First-principles data

Formula; System; Functional; Remark; Result
bare Mo(110); "surface Mo atom (bonded to 10 Mo, and to Co of the adsorbate; 0.1 Å above the adsorbate-free surface's top heavy atom) beside intact adsorbed CoCp2, coverage 0.89 per nm²"; r2SCAN on r2SCAN+rVV10 geometries; partly dissociated, with a bond stretched by over 18%; "net Bader charge of the molybdenum atom in the ground state 0.17 e; final-state partial charge on Mo from Bader analysis, including the charge of the core hole -0.29 e"
hydroxylated wurtzite ZnO(0001) surface with 5.6 OH per nm² in bridge sites; Mo atom (bonded to 6 C) of intact adsorbed Mo(CO)6, 0.92 nm⁻² coverage; r2SCAN on r2SCAN+rVV10 geometries; "the slab has an unscreened polarization field; a bond of the surface opens"; "net Bader charge of the molybdenum atom in the ground state 1.39 e; final-state partial charge on Mo from Bader analysis, including the charge of the core hole 1.08 e; screening electrons gained by the adsorbate with the core hole (Bader count, which overstates charge transfer) 0.18"